Q: What does r2SCAN give for pekovite (SrSi2B2O8)?
A: The average net Bader charge per Sr atom is 1.70 e, the average net Bader charge per Si atom is 3.34 e, the average net Bader charge per B atom is 2.46 e and the average net Bader charge per O atom is -1.66 e.

Task: estimate the r2SCAN+rVV10 shifted to the HSE06 gap result for C28H22N4 (space group P-1).
Answer: refractive index n (λ → ∞) 1.96, ion-clamped dielectric constant 3.85, 589 nm refractive index 2.11, long-wavelength birefringence 0.577, Δn(589 nm) 0.801 and E_onset (direct absorption, α = 1/μm) 2.61 eV

Task: estimate the r2SCAN+rVV10 result for La3Bi7 (space group Cmmm).
Answer: average volume per atom 31.4 Å³/atom

Q: What does r2SCAN give for CoZnGa (space group Pmmm)?
A: The calculated band gap is 0.00 eV.

Q: What does r2SCAN give for Li2PuPd2P2 (space group R-3m)?
A: The μ_0M_s is 0.51 T and the spin polarization P at the Fermi energy is 70 %.

Task: estimate the r2SCAN+rVV10 result for Y5Sn2Bi2 (space group Cmce).
Answer: density of states at the Fermi level with spin-orbit coupling 0.60 per eV per atom

Q: What does r2SCAN give for Y2Pt2Au (space group P4/mbm)?
A: The modulus of rigidity is 33.3 GPa, the elastic modulus is 91.1 GPa, the Poisson's ratio ν is 0.37, the D_calc is 12 g/cm³, the bulk modulus of elasticity is 114 GPa and the universal anisotropic index is 0.97.

Task: estimate the r2SCAN result for Li2CdSiO4 (space group Pnma).
Answer: energy above the convex hull 0.0 meV/atom, E_coh 4.92 eV per atom and D_calc 4.11 g/cm³

Task: estimate the r2SCAN result for Ni2FeTe2 (space group P2_1/m).
Answer: magnetic moment on the iron atom 2.94 μB

Task: estimate the r2SCAN+rVV10 result for C16H14IN5 (space group P2_1).
Answer: Bader volume averaged over C sites 10.2 Å^3, Bader volume averaged over H sites 6.5 Å^3, Bader volume averaged over N sites 13.1 Å^3 and Bader volume averaged over I sites 48.6 Å^3

Q: What does r2SCAN give for Ca2Rh4CuAs3 (space group P-4m2)?
A: The modulus of rigidity is 36.2 GPa, the elastic modulus is 99.6 GPa, the Poisson's ratio ν is 0.38, the D_calc is 7.45 g/cm³, the bulk modulus of elasticity is 132 GPa and the universal anisotropic index is 0.21.

Task: estimate the r2SCAN result for Ag3VO4 (silver orthovanadate) (space group Pmn2_1).
Answer: energy above the convex hull 34 meV/atom, E_coh 4.31 eV per atom and D_calc 6.08 g/cm³

Task: estimate the r2SCAN result for LaPuO2Te (space group I4mm).
Answer: electron effective mass in the ab plane 2.4 m0 and effective electron mass in the c direction 24 m0

Q: What does r2SCAN give for Mg2In6Ga (space group C2/m)?
A: The In 5s partial density of states at the Fermi level per eV per In atom is 0.13, the In 5p partial density of states at the Fermi level per eV per In atom is 0.29, the Ga 4s partial density of states at the Fermi level per eV per Ga atom is 0.15 and the Ga 4p partial density of states at the Fermi level per eV per Ga atom is 0.33.

Q: What does r2SCAN+rVV10 give for C18H14Br4 (space group P-1)?
A: The Bader volume averaged over C sites is 10.2 Å^3, the Bader volume averaged over H sites is 6.5 Å^3 and the Bader volume averaged over Br sites is 34.6 Å^3.

Task: estimate the HSE06 result for NaAg3F4 (space group Pmmn).
Answer: calculated minimum vertical gap between the valence and conduction bands 2.63 eV and calculated band gap in the presence of spin-orbit coupling 1.92 eV

Task: estimate the r2SCAN+rVV10 result for Na2Sr3CeS6 (space group C2/m).
Answer: energy separation between the two highest valence bands 0.00 eV

Task: estimate the r2SCAN result for skutterudite SrPt4Ge12.
Answer: ε_2 at 0.5 eV excluding the intraband (Drude) term 135, ε_2 at 0.75 eV excluding the intraband (Drude) term 73, ε_2 at 1 eV excluding the intraband (Drude) term 59, ε_2 at 1.25 eV excluding the intraband (Drude) term 30, ε_2 at 1.5 eV excluding the intraband (Drude) term 14 and ε_2 at 2 eV excluding the intraband (Drude) term 12

Q: What does r2SCAN give for Pd5Al2Si (space group Pbam)?
A: The width of the energy range where the principal components of Re ε differ in sign is 0.00 eV and the average interband ε₂ between 800 and 2500 nm is 45.

Task: estimate the r2SCAN result for Cu7Zn5 (space group Cm).
Answer: average net Bader charge per Cu atom -0.10 e and average net Bader charge per Zn atom 0.14 e

Task: estimate the r2SCAN result for Zr2Zn (space group Cmcm).
Answer: Bader volume averaged over Zr sites 19.2 Å^3 and Bader volume averaged over Zn sites 21.6 Å^3

Task: estimate the r2SCAN+rVV10 result for La7GaBi2N2 (space group I4/mmm) (remark: metallic, and in good metals electrons carry most of the heat).
Answer: Pugh's ductility index (B/G) 1.95, longitudinal elastic wave velocity (v_l) 3.81 km/s, transverse sound velocity 2.10 km/s, Debye velocity 2.34 km/s, Debye temp. 230 K and glass limit of κ_lat 0.48 W/m·K

Task: estimate the HSE06 result for Ni(H3PO4)2(H2PO4)2 (space group P-1).
Answer: maximum absolute local magnetic moment on Ni (atomic-sphere integration) 1.76 μB

Task: estimate the r2SCAN result for Ti4FeCo (space group P4/mmm).
Answer: ω_p 3.87 eV, root-mean-square Fermi velocity 3.00 ×10⁵ m/s, λ × ρ_0 10.8 ×10⁻¹⁶ Ω m², plasma frequency along the direction where it is lowest 3.31 eV, Drude plasma energy (maximum over directions) 4.12 eV and figure of merit ρλ along the optimal transport axis 9.55 ×10⁻¹⁶ Ω m²